DFT results

r2SCAN meta-GGA predicts that SrZnBiH (P3m1) has a r²SCAN energy gap without spin-orbit interaction of 0.83 eV.
r2SCAN meta-GGA predicts that Mg$_2$In$_2$S$_5$ (P-3m1) has a r²SCAN energy gap without spin-orbit interaction of 1.67 eV.